First-principles data

r²SCAN run on triclinic Pd13Se2 (space group P-1) finished: electric field gradient Vzz at Se = -2.88 ×10²¹ V/m², EFG asymmetry parameter η at the Se site = 0.76
r²SCAN run on orthorhombic Au6Pd5Sn (space group Immm) finished: electric field gradient Vzz at Sn = 15.9 ×10²¹ V/m², EFG asymmetry parameter η at the Sn site = 0.14